First-principles data

single C atom inserted into amorphous TaN, averaged over supercells, no ZPE correction
functional: RPBE on rescaled r2SCAN geometries
remark: not checked against measurements; a most stable site has a host atom moved to another place, and a lower one may have been missed; an unconverged hop may be higher; leaves out a cell with no converged saddle; for H in metallic glasses such barriers are mostly above the measured ones; a learned potential made the glass
diffusion activation energy ED: 3.98 eV

an extra N atom in amorphous TiN, mean over cells, without zero-point energy
functional: DFT (r2SCAN)
remark: not checked against measurements; a most stable site has a host atom moved to another place, and a lower one may have been missed; exchange with the host's own atoms wasn't searched, and may be easier; for H in metallic glasses such barriers are mostly above the measured ones; a learned potential made the glass
diffusion activation energy ED: 3.64 eV